Calculated properties

BEEF-vdW gives a (110) slab of ScHfIrCo (#216) (4.5 Å thick layer) a magnetic moment of 0.03 μB per atom.
HSE predicts that a (100) slab of CaScPt2Al (#119) (10.4 Å thick layer) has a DOS near EF (about ±0.2 eV) of 0.424 states/eV per atom.
optB88-vdW gives a neutral Hf vacancy (14-fold site) in Hf3InN (#63) (30 atoms per supercell, pure elements as reference) (remark: doubtful: it includes the strain energy of another functional's geometry) an E_f of 2.47 eV.
r²SCAN+SOC gives a (10-10) slab of Mg3Pd2Ag3 (#189) (6.3 Å thick layer) a WF of 4.02 eV.